adsorbed CHCHC on Mo(110) by rev-vdW-DF2 => shortest bond from adsorbate C to surface Mo 2.04 Å, longest C-C bond length within the adsorbate 1.44 Å, longest C-H bond length within the adsorbate 1.11 Å
CHCHC adsorbed on Mo/N-terminated β-Mo2N(001) by rev-vdW-DF2 => shortest bond from adsorbate C to surface Mo 2.15 Å, longest C-C bond length within the adsorbate 1.48 Å, longest C-H bond length within the adsorbate 1.10 Å
CH$_{3}$C(CH$_{3}$)NH adsorbed on the (110) facet of Mo$_{3}$Si with Si as the terminating layer by rev-vdW-DF2 => shortest bond from adsorbate C to surface Mo 2.28 Å, shortest bond from adsorbate N to surface Si 1.81 Å, shortest bond from adsorbate N to surface Mo 2.27 Å, C-C bond length within the adsorbate 1.52 Å, C-N bond length within the adsorbate 1.43 Å
CO adsorbed on Si-terminated tetragonal MoSi2(112) by rev-vdW-DF2 => shortest bond from adsorbate C to surface Mo 2.02 Å, C-O bond length within the adsorbate 1.16 Å